- InAs (F-43m) with Cl on 6.25% of the As sites (1.1×10²¹ cm⁻³), periodic array of neutral dopants, at the undoped r2SCAN+rVV10 lattice, second-lowest competing form, site symmetry -43m: r2SCAN (remark: not checked against measurements) energy relative to the favoured configuration with site symmetry mm2 0.62 eV, mean NN distance d_NN of Cl 2.802 Å, Cl off-centering distance 0.00 Å
- Ge (Fd-3m) with O on 3.12% of the Ge sites (1.4×10²¹ cm⁻³), periodic array of neutral dopants, at the undoped r2SCAN lattice, lowest competing form, site symmetry 3m: r2SCAN (remark: not checked against measurements) energy relative to the favoured configuration with site symmetry mm2 0.18 eV, mean NN distance d_NN of O 2.298 Å, minimum nearest-neighbour distance of O 2.049 Å, largest first-shell O–neighbor separation 3.047 Å, O off-centering distance 0.79 Å